Computed values

optB88-vdW on rev-vdW-DF2 geometries predicts that an ordered monolayer of the alkyne C6H10 (C-H* + R-C≡CH → C-CH=CHR*, R = butyl) on diamond(111) surface whose top C atoms each carry one H (4.56 × 10¹⁴ molecules/cm², 1 per cell) (remark: this kind of calculation missed its lab check; such changes were mostly too negative) has a work function change upon coating (vacuum level shift, no band bending) of -0.47 eV.